Compound  Space group  System  Method  Remark  Result
Cd4Hg2STe5  P3m1  +2% biaxial strain in the (0001) plane, other dimensions held  GGA-PBEsol  -  energy difference ΔE with respect to the unstrained lattice 7.621 meV atom⁻¹; ⟨σ∥⟩ (tension positive) 1.788 GPa
tetragonal AlN  P4_2/mnm  -1% isotropic strain within the (110) plane  PET-MAD-S 1.6+D3(BJ) (machine-learned potential)  -  energy difference ΔE with respect to the unstrained lattice 3.107 meV atom⁻¹; ⟨σ∥⟩ (tension positive) -4.670 GPa
KSrCO3F  P-6m2  -2% biaxial strain in the (0001) plane  LDA  -  energy difference ΔE with respect to the unstrained lattice 6.470 meV atom⁻¹; ⟨σ∥⟩ (tension positive) -3.677 GPa
ZnSe  -  +2% isotropic strain within the (110) plane  PET-MAD-S 1.6 (machine-learned potential)  -  energy difference ΔE with respect to the unstrained lattice 6.570 meV atom⁻¹; ⟨σ∥⟩ (tension positive) 2.283 GPa
rhombohedral MgLa2GeO6  R-3  +3% uniaxial strain parallel to [11-20]  MS-PBEl  -  energy difference ΔE with respect to the unstrained lattice 6.495 meV atom⁻¹; uniaxial stress σ (positive in tension) 6.343 GPa
trigonal Rb2AgRhH6  P-3m1  -3% isotropic strain within the (0001) plane  PET-MAD-S 1.6 (machine-learned potential)  -  energy difference ΔE with respect to the unstrained lattice 4.929 meV atom⁻¹; ⟨σ∥⟩ (tension positive) -1.705 GPa
B3 BeS  -  -1% isotropic strain within the (110) plane  OFR2  -  energy difference ΔE with respect to the unstrained lattice 2.083 meV atom⁻¹; ⟨σ∥⟩ (tension positive) -2.211 GPa
rhombohedral Al4C3  R-3m  -4.5% uniaxial strain parallel to [1-100]  GGA-PBEsol  -  energy difference ΔE with respect to the unstrained lattice 21.72 meV atom⁻¹; uniaxial stress σ (positive in tension) -13.32 GPa
monoclinic MgZnHfTiN4  P2/m  +1.2% isotropic strain within the (001) plane  MACE-MPA-0+D3(BJ) (machine-learned potential)  -  energy difference ΔE with respect to the unstrained lattice 4.175 meV atom⁻¹; ⟨σ∥⟩ (tension positive) 5.266 GPa
trirutile MgTa2O6  -  +1.5% isotropic strain within the (001) plane  r²SCAN  -  energy difference ΔE with respect to the unstrained lattice 5.595 meV atom⁻¹; ⟨σ∥⟩ (tension positive) 5.145 GPa
rhombohedral In5NP2As2  R3m  -2.4% biaxial (0001) strain at constant perpendicular cell length  MACE-MPA-0 (machine-learned potential)  -  energy difference ΔE with respect to the unstrained lattice 14.69 meV atom⁻¹; ⟨σ∥⟩ (tension positive) -4.040 GPa
Sc3AlN4  I4/mmm  +1% biaxial strain in the (001) plane  vdW-DF-cx  -  energy difference ΔE with respect to the unstrained lattice 2.676 meV atom⁻¹; ⟨σ∥⟩ (tension positive) 4.200 GPa
tetragonal LiCd2GaS4  I-42m  +3% biaxial (001) strain at constant perpendicular cell length  PET-OMat-S (machine-learned potential)  -  energy difference ΔE with respect to the unstrained lattice 12.05 meV atom⁻¹; ⟨σ∥⟩ (tension positive) 2.584 GPa
orthorhombic ordered Zr1.5Ti1.5Te2  Amm2  +1% uniaxial strain parallel to [100]  rVV10  -  energy difference ΔE with respect to the unstrained lattice 1.133 meV atom⁻¹; uniaxial stress σ (positive in tension) 1.503 GPa
β-Sn  I41/amd  -2.4% uniaxial strain along [100]  HSE06  doubtful  energy difference ΔE with respect to the unstrained lattice 3.588 meV atom⁻¹
orthorhombic Sc2Se2Te  Immm  +1.5% isotropic strain within the (100) plane  GGA-PBEsol  -  energy difference ΔE with respect to the unstrained lattice 3.471 meV atom⁻¹; ⟨σ∥⟩ (tension positive) 1.558 GPa
SrAg6F8  R-3  +1.5% uniaxial strain along [1-100]  GGA-PBEsol  -  energy difference ΔE with respect to the unstrained lattice 0.151 meV atom⁻¹; uniaxial stress σ (positive in tension) 0.210 GPa
trigonal Pt3Au2  P-3m1  +3% isotropic strain within the (11-20) plane  EAM (force field)  -  energy difference ΔE with respect to the unstrained lattice 23.13 meV atom⁻¹; ⟨σ∥⟩ (tension positive) 7.567 GPa
tetragonal Rb2Sc2F4Br3Cl  I4mm  -4.5% biaxial (001) strain at constant perpendicular cell length  GGA-PBEsol  -  energy difference ΔE with respect to the unstrained lattice 48.17 meV atom⁻¹; ⟨σ∥⟩ (tension positive) -7.955 GPa
tetragonal MgCdGe2As4  I-4  -1% uniaxial strain parallel to [100]  r²SCAN  -  energy difference ΔE with respect to the unstrained lattice 0.450 meV atom⁻¹; uniaxial stress σ (positive in tension) -0.571 GPa
trigonal Sn3Ge8Si  P3m1  +6.75% [11-20]/[0001] shear strain  PET-MAD-S 1.6 (machine-learned potential)  -  energy difference ΔE with respect to the unstrained lattice 10.30 meV atom⁻¹; shearing stress 1.935 GPa
tetragonal perovskite PbTiO3  -  +3.6% [100]/[001] shear strain  r²SCAN  -  energy difference ΔE with respect to the unstrained lattice 3.078 meV atom⁻¹; shearing stress 2.102 GPa
rhombohedral K2BaSrI6  R3  -1% isotropic strain within the (0001) plane  GGA-PBEsol  -  energy difference ΔE with respect to the unstrained lattice 0.467 meV atom⁻¹; ⟨σ∥⟩ (tension positive) -0.152 GPa
MgCN2  R-3m  +1.5% shear strain between [11-20] and [1-100]  GGA-PBEsol  -  energy difference ΔE with respect to the unstrained lattice 0.390 meV atom⁻¹; shearing stress 0.766 GPa
monoclinic Ti2NbV2Fe  C2/m  -4.5% biaxial (100) strain at constant perpendicular cell length  GGA-PBEsol  -  energy difference ΔE with respect to the unstrained lattice 82.59 meV atom⁻¹; ⟨σ∥⟩ (tension positive) -22.08 GPa
rhombohedral SnGe3S2Se2  R3m  -1.5% biaxial (0001) strain at constant perpendicular cell length  SG4  -  energy difference ΔE with respect to the unstrained lattice 4.715 meV atom⁻¹; ⟨σ∥⟩ (tension positive) -2.288 GPa
BaMg5P4  P-3m1  +2.25% uniaxial strain along [1-100]  MACE-MPA-0 (machine-learned potential)  -  energy difference ΔE with respect to the unstrained lattice 1.478 meV atom⁻¹; uniaxial stress σ (positive in tension) 0.999 GPa
hexagonal ZnO  P6_3mc  +0.5% isotropic strain within the (11-20) plane  r²SCAN+D4  -  energy difference ΔE with respect to the unstrained lattice 0.354 meV atom⁻¹; ⟨σ∥⟩ (tension positive) 0.975 GPa
tetragonal CuAgB2S4  I-4  +2.4% biaxial (100) strain at constant perpendicular cell length  GGA-PBEsol  -  energy difference ΔE with respect to the unstrained lattice 12.60 meV atom⁻¹; ⟨σ∥⟩ (tension positive) 5.418 GPa
Ga2AlP2As  P3m1  +2.4% biaxial strain in the (0001) plane  r²SCAN+D3(BJ)  -  energy difference ΔE with respect to the unstrained lattice 14.12 meV atom⁻¹; ⟨σ∥⟩ (tension positive) 4.335 GPa
trigonal CaZn7O8  P3m1  +2.25% biaxial (10-10) strain at constant perpendicular cell length  r²SCAN  -  energy difference ΔE with respect to the unstrained lattice 11.05 meV atom⁻¹; ⟨σ∥⟩ (tension positive) 6.086 GPa
monoclinic Na2CaHfTe4  P2/m  -1.6% isotropic strain within the (001) plane  optB88-vdW  -  energy difference ΔE with respect to the unstrained lattice 2.666 meV atom⁻¹; ⟨σ∥⟩ (tension positive) -1.220 GPa